[N12-SX] Ag7Tl [Fm-3m]: calculated E_gap = 0.00 eV
[PET-OMat-S (machine-learned potential)] tetragonal NaRuFeP2 [I-4m2]: elastic modulus C44 = 57.09 GPa, Poisson's ratio (Voigt–Reuss–Hill average) = 0.201, aggregate compressional wave velocity V_P = 5.579 km s⁻¹, S-wave velocity of the polycrystalline material = 3.414 km s⁻¹, Θ_D (elastic) = 456.3 K
[SCAN] cubic Cr6GaGe [Pm-3]: calculated E_gap = 0.00 eV
[HSE06 hybrid DFT] tetragonal Pb2Li2STeF2 [P4mm]: lowest photon energy hν with α ≥ 10 μm⁻¹ = 3.403 eV, optical reflectivity at a wavelength of 589 nm = 21.69 %, RI at 589 nm = 2.744, extinction coefficient at 589 nm = 0.004, RI at 193 nm = 1.791, extinction coefficient at 193 nm = 1.987
[MACE-MPA-0 (machine-learned potential)] orthorhombic RuCo2NiRhAl5 [Amm2]: bulk modulus B_0 = 191 GPa
[DFT (PBEsol)] tetragonal Ga4AlAs5 [I-4], (001) in-plane biaxial strain of +1.5%, no out-of-plane cell relaxation: directionally averaged hole effective mass (harmonic mean) = 0.074 mₑ, strain energy = 4.915 meV atom⁻¹, average in-plane stress (tensile positive) = 2.256 GPa
[DFT (PBEsol)] monoclinic BaV3O8 [C2/m], +2% (001) biaxial strain: cell volume per atom = 15.3 A^3/atom
[r2SCAN meta-GGA] monoclinic manganese(II) carbonate (MnCO3) [P2/c], UUD spin structure: maximum site-projected spin moment = 4.570 μ_B, ΔE vs. the calculation with initially parallel spins = -9.492 meV per Mn atom; vs measured: MnCO3 (calcite, R-3c): ordered moment = 5 μB (for Mn)
[r2SCAN meta-GGA] orthorhombic Hf2Ti2Mn3Ir [Pmmm], +1.6% (100) biaxial strain (remark: doubtful): net magnetization = 0.19 μB/atom
[DFT (PBEsol)] ZrPd3Ge4 [Pm]: formation enthalpy = -0.44 eV per atom
[DFT (PBEsol)] orthorhombic PbCu3InS4 [Ama2], at the lattice parameters of BaCu3InS4: median of the energy distribution of optical transitions = 3.104 eV
[r2SCAN-L] tetragonal LaNiRuSn2 [P4/nmm] (remark: doubtful: it includes the strain energy of another functional's geometry): formation enthalpy = -0.51 eV per atom